Calculated properties

- Cs3NbBr7 (#8): r²SCAN+rVV10 field gradient Vzz (Nb) -12.3 ×10²¹ V/m², field gradient's asymmetry (Nb) 0.70, quadrupole coupling size (Nb) 95.5 MHz, highest NQR line (Nb) 15.3 MHz
- Ag6ZnAl (#187): r2SCAN unscreened plasma energy of free electrons 7.37 eV, least unscreened plasma energy over polarisations 6.80 eV, plasmonic quality −ε1/ε2 at 633 nm 3.3, sunlight absorbed by an opaque piece 16 %, daylight through a 10 nm film 42 %, width of hyperbolic range 0.00 eV
- TiFe3Ni12 (#123): r²SCAN with spin–orbit coupling spin magnetisation 1.08 T
- CrMn2Pt (#123): r2SCAN states at Fermi level with spin-orbit coupling 0.33 per eV per atom, cohesive energy with spin-orbit coupling 4.24 eV/atom
- AgS2 (#13): r2SCAN wavelength (dip in reflectance) 520 nm, reflectance (dip in reflectance) 10 %
- TlPaNpO6 (#74): r2SCAN electron mass (along a) 1.7 m_e, electron mass (along c) 43 m_e
- NiAu (P4/nmm): r2SCAN mean Bader basin volume (Ni) 10.8 Å³, mean Bader basin volume (Au) 17.4 Å³
- FrLiCdTe2 (#119): r²SCAN+rVV10 hole mass (in the ab plane) 1.2 m_e, hole mass (along c) 1.8 m_e